First-principles data

hybrid DFT (HSE06) predicts that the point defect Pd<sub>i</sub> in ordered AlSb<sub>0.125</sub>As<sub>0.875</sub> (space group No. 216) (chemically ordered alloy) (remark: a lower state may be missing; less sure for a partly filled d or f shell; this method missed its lab check) has a transition level ε(1+/0) measured from the VBM of 0.14 eV and a transition level ε(1+/0) measured down from the CBM of 1.52 eV.
DFT (r2SCAN) gives the point defect Au<sub>Al</sub> in corundum (aluminum oxide) (total magnetic moment 1 μB for q = -1 and 0 μB for q = -2) (remark: this method missed its lab check) a transition level ε(1-/2-) measured from the VBM of 3.44 eV and a transition level ε(1-/2-) measured down from the CBM of 3.71 eV.
DFT (r2SCAN) predicts that P on Si's site next to P on Si's site in alpha-quartz SiO2 (space group P3221) (net spin 1 μB at charge -1 and 0 μB at charge -2, in a metastable form at charge -1) (remark: one charge is never the lowest (negative U); this method missed its lab check) has a transition level ε(1-/2-) measured from the VBM of 4.83 eV and a transition level ε(1-/2-) measured down from the CBM of 1.78 eV.
DFT (r2SCAN) gives the W<sub>Hf</sub>–Sc<sub>Hf</sub> complex in ordered Hf<sub>0.5</sub>Zr<sub>0.5</sub>O<sub>2</sub> (space group No. 7) (atomically ordered alloy, global-minimum geometry for each charge state q) (remark: its two charges lie on unlike sites or axes; not checked against measurements) a transition level ε(1+/0) measured from the VBM of 2.65 eV, a pressure coefficient of the (+1/0) charge transition level with respect to the valence band edge of 1 meV/GPa and a pressure dependence of the (+1/0) level depth below E<sub>C</sub>, d(E<sub>C</sub> − E<sub>T</sub>)/dP of 13 meV/GPa.
HISS predicts that Be on Ga's site next to Mg on Ga's site in wurtzite GaN (space group P63mc) (net spin 0 μB at charge 0 and 1 μB at charge -1) (remark: one charge is never the lowest (negative U); the spin is unsure; this method missed its lab check) has a transition level ε(0/1-) measured from the VBM of 0.58 eV and a transition level ε(0/1-) measured down from the CBM of 3.47 eV.
DD-r2SCAN gives the O<sub>N</sub>–Al<sub>Si</sub> complex in beta-silicon nitride (space group No. 176) (on N bonded to 3 Si at 1.73 Å on average, magnetization 0 μB per cell at charge 0 and 1 μB per cell at charge -1) (remark: one charge is never the lowest (negative U)) a transition level ε(0/1-) measured from the VBM of 5.81 eV and a transition level ε(0/1-) measured down from the CBM of 1.14 eV.
DD-RSH-CAM gives Ge on Sb's site in Al2SbAs (space group P-4m2) (an ordered alloy) (remark: not converged with the cell's size; spin-orbit coupling matters here, and is left out; this method missed its lab check) a transition level ε(0/1-) measured from the VBM of 0.29 eV and a transition level ε(0/1-) measured down from the CBM of 1.13 eV.
HISS predicts that the point defect Hg<sub>In</sub> in bixbyite indium(III) oxide (space group No. 206) (on In bonded to 6 O at 2.19 Å on average, magnetization 1 μB per cell at charge 0 and 0 μB per cell at charge -1) (remark: this method missed its lab check) has a transition level ε(0/1-) measured from the VBM of 1.86 eV and a transition level ε(0/1-) measured down from the CBM of 1.69 eV.
DD-RSH-CAM predicts that the point defect Br<sub>O</sub> in quartz-type germania (remark: the carriers may be the host's own; a charge may not be stable; the host's gap may be too wide; this method missed its lab check) has a transition level ε(3+/1+) measured from the VBM of 2.21 eV and a transition level ε(3+/1+) measured down from the CBM of 6.17 eV.
DFT (r2SCAN) predicts that the N<sub>Ge</sub>–Ga<sub>Ge</sub> complex in diamond-cubic germanium (space group No. 227) (lowest formation energy configuration for each q) has a transition level ε(0/1-) measured from the VBM of 0.26 eV, a pressure coefficient of the (0/-1) charge transition level with respect to the valence band edge of 24 meV/GPa and a pressure dependence of the (0/-1) level depth below E<sub>C</sub>, d(E<sub>C</sub> − E<sub>T</sub>)/dP of 22 meV/GPa.
DD-r2SCAN predicts that the Cl<sub>O</sub>–Ca<sub>Zr</sub> complex in m-zirconium dioxide (lowest formation energy configuration for each q) (remark: not checked against measurements) has a transition level ε(1-/2-) measured from the VBM of 5.54 eV, a pressure coefficient of the (-1/-2) charge transition level with respect to the valence band edge of 25 meV/GPa and a pressure dependence of the (-1/-2) level depth below E<sub>C</sub>, d(E<sub>C</sub> − E<sub>T</sub>)/dP of -23 meV/GPa.
DFT (r2SCAN) predicts that the O<sub>As</sub>–Mg<sub>Ga</sub> complex in ZB gallium arsenide (lowest formation energy configuration for each q) (remark: one charge would lose its carrier to a band) has a transition level ε(1-/2-) measured from the VBM of 1.02 eV, a pressure coefficient of the (-1/-2) charge transition level with respect to the valence band edge of -10 meV/GPa and a pressure dependence of the (-1/-2) level depth below E<sub>C</sub>, d(E<sub>C</sub> − E<sub>T</sub>)/dP of 121 meV/GPa.
DFT (r2SCAN) gives the Ti<sub>Hf</sub>–P<sub>Si</sub> complex in hafnium silicate (space group No. 141) (lowest formation energy configuration for each q) (remark: not checked against measurements) a transition level ε(0/1-) measured from the VBM of 5.04 eV, a pressure coefficient of the (0/-1) charge transition level with respect to the valence band edge of 37 meV/GPa and a pressure dependence of the (0/-1) level depth below E<sub>C</sub>, d(E<sub>C</sub> − E<sub>T</sub>)/dP of -12 meV/GPa.
DD-RSH-CAM gives the point defect Pt<sub>i</sub> in zircon (ZrSiO<sub>4</sub>) (remark: a lower state may be missing; spin-orbit coupling matters here, and is left out; less sure for a partly filled d or f shell; the carriers may be the host's own; a charge may not be stable; this method missed its lab check) a transition level ε(2-/3-) measured from the VBM of 7.31 eV and a transition level ε(2-/3-) measured down from the CBM of 0.69 eV.
hybrid DFT (HSE06) gives Mg on Cu's site in Cu2O (space group Pn-3m) (net spin 0 μB at charge +1 and 1 μB at charge 0) (remark: it has rearranged away from the named sites) a transition level ε(1+/0) measured from the VBM of 1.52 eV and a transition level ε(1+/0) measured down from the CBM of 0.51 eV.
DFT (r2SCAN) gives the point defect Pd<sub>C</sub> in cubic diamond (carbon) (total magnetic moment 2 μB for q = 0 and 3 μB for q = -1) (remark: the spin is unsure; this method missed its lab check) a transition level ε(0/1-) measured from the VBM of 3.00 eV and a transition level ε(0/1-) measured down from the CBM of 1.36 eV.